DFT results

Task: estimate the r2SCAN shifted to the HSE06 gap result for Nb2BaO6 [C222_1].
Answer: refractive index at long wavelengths 2.16, electronic permittivity 4.67, refractive index at 589 nm 2.22, birefringence at long wavelengths 0.079, birefringence at 589 nm 0.090 and Abbe number 25

Task: estimate the DFT-r2SCAN result for Al3MoZr4 [P4/mmm].
Answer: mean Bader charge (Zr) 0.91 e, mean Bader charge (Mo) -1.25 e and mean Bader charge (Al) -0.80 e

Task: estimate the DFT-r2SCAN result for Nb3CrMn2 [P4/mmm].
Answer: shear modulus 94.8 GPa, Young's modulus 248 GPa, Poisson ratio 0.31, density 8.44 g/cm³, hydrostatic bulk modulus 213 GPa and universal anisotropy index 0.62

Task: estimate the DFT-r2SCAN result for Sn2Mg8Si [C2/m].
Answer: elastic constant (C44) 23.6 GPa, elastic constant (C55) 15.8 GPa, elastic constant (C66) 22.5 GPa, elastic constant (C15) -11.4 GPa, elastic constant (C25) 0.8 GPa and elastic constant (C35) 0.0 GPa

Q: What does r2SCAN+rVV10 give for CdAgBr4 [P2/m]?
A: The electron mass (along b) is 1.8 m_e, the electron mass (at 8° from the normal to the bc plane) is 22 m_e and the electron mass (at 8° from c) is 48 m_e.

Task: estimate the r2SCAN+rVV10 result for U2H2BrCl3 [P3m1].
Answer: computed least direct gap 1.17 eV and computed band gap with spin-orbit coupling 1.01 eV

Q: What does DFT-r2SCAN give for La6AgAl2 [Immm]?
A: The resistivity times mean free path along worst axis is 51.9 ×10⁻¹⁶ Ω m².

Q: What does DFT-r2SCAN give for Cu2Ni15Ca2 [R-3m]?
A: The states at the Fermi level is 0.97 per eV per atom.

Q: What does DFT-r2SCAN give for Ir2Rh3Ca2B4 [Fmmm]?
A: The colour CIELAB (L*) is 74, the colour CIELAB (a*) is 3, the colour CIELAB (b*) is 1 and the colour CIELAB (C*) is 4.

Q: What does r2SCAN+U give for Mn2CuLiO6 [Cm]?
A: The volume is 12.1 Å³/atom.

Task: estimate the r2SCAN+rVV10 shifted to the HSE06 gap result for C6H8MnN10O2 [Aea2].
Answer: refractive index at long wavelengths 1.71, electronic permittivity 2.94, refractive index at 589 nm 1.74, birefringence at long wavelengths 0.147, birefringence at 589 nm 0.153 and Abbe number 41

Task: estimate the DFT-HSE06 result for ordered Rb0.5Li0.5Br [Cmcm].
Answer: computed least direct gap 5.57 eV and computed band gap with spin-orbit coupling 5.48 eV